DFT results

| formula | case | functional | remark | formation energy of the added O (relative to O2 at 0 K, uncorrected) [eV] |
|---|---|---|---|---|
| zero-bias MIM junction of FE Hf0.5Zr0.5O2(111) (Pca2_1) with Ru(0001) on both sides | 6 cation planes thick, ordered alloy, hcp Ru strained to fit the film, abrupt single-domain model, polarization counted from cubic fluorite, polarized from bottom to top, with one added O atom just under cation plane 2 from the bottom (by its place in the cubic fluorite), one per 45 Å², neutral cell | RPBE on r2SCAN+rVV10 geometries | not checked against measurements; the defect is spread over several sites | -1.20 |